Simulation summary

- Bi1 Mn2 Sb1 (P-6m2, hexagonal): MACE-MPA-0 (machine-learned potential) isotropic shear modulus μ (Hill approximation) 32.16 GPa, Young's modulus E in the Hill approximation 82.26 GPa, stiffness matrix element C11 89.42 GPa, stiffness matrix element C12 46.91 GPa, stiffness matrix element C13 47.68 GPa, stiffness matrix element C33 94.98 GPa
- Al3InP2Sb2 (Cm), (010) surface, 6.3 Å film: GGA-PBEsol electron affinity 4.77 eV
- Al2 Li1 Rh1 (I4/mmm, tetragonal), neutral Rh vacancy defect, (001)-oriented, in-plane biaxial strain of +2%, supercell size 32 atoms: GGA-PBE N(E) within ~0.4 eV of EF 0.367 states/eV per atom
- Mo1 N2 Nb1 (P-6m2, hexagonal): PET-OMat-S (machine-learned potential) volume per atom 10.5 Å³ per atom
- Mo1 Ta1 W1 (I4mm, tetragonal), (100)-oriented surface, 6.4 Å thin film: GGA-PBEsol vacuum work function 4.35 eV
- Al4 As3 O16 P1 (I-4, tetragonal): HSE06@PBE calculated bandgap 6.42 eV
- S2 Sr1 (I4/mcm, tetragonal), neutral S self-interstitial, 24-atom supercell: r²SCAN maximum atomic displacement in the host lattice 0.832 Å
- NaKCl2 (R-3m), (11-20) surface, 10.6 Å film: r²SCAN valence band maximum below the vacuum level 6.25 eV
- Bi1 Sb3 Se2 Te4 (Cm, monoclinic), 2D sheet, 2 monolayers: PBE+D3 valence band maximum below the vacuum level 4.77 eV
- Al2 N1 P1 (P3m1, trigonal), (11-20)-oriented surface, 6.9 Å thin film: LDA calculated bandgap 1.49 eV
- ordered Hf₀.₇₅Zr₀.₂₅S₁.₅Se₀.₅ (Cm, monoclinic), As incorporated on the S sublattice (site 5 of 6), 1 of 12 replaced: GGA-PBE (remark: doubtful) net magnetic moment of the simulation cell (spin only) 0.445 μB, largest local spin magnetic moment μ_spin 0.232 μB
- ordered Ge₀.₁₂₅Si₀.₈₇₅ (R3, rhombohedral), Al incorporated on the Si sublattice (site 1 of 3), -1.5% biaxial strain in the (0001) plane (cubic {111}), 1 in 28 substituted: LDA (remark: doubtful: it includes the strain energy of another functional's geometry) substitutional energy 0.19 eV
- Co (Fm-3m, cubic), substitutional Ni impurity, dopant: Ni, 3.7%: GGA-PBE N(E) within ~0.4 eV of EF 1.140 states/eV per atom, spin polarization near EF -69.71 %, net magnetic moment of the simulation cell (spin only) 43.55 μB, largest local spin magnetic moment μ_spin 1.672 μB
- ScTaO4 (Cmmm), neutral O vacancy (next to 2 Sc and 1 Ta), 24-atom cell: HSE03 calculated largest spacing between adjacent energy levels near the Fermi level 3.400 eV, calculated electronic gap between occupied and empty levels 0.000 eV
- ordered Zr₀.₅Ti₀.₅GeSi (F222, orthorhombic): LDA volume per atom 15.5 Å³ per atom
- wurtzite Si₀.₅Ge₀.₅ (P6₃mc, hexagonal): LDA volume per atom 20.7 Å³ per atom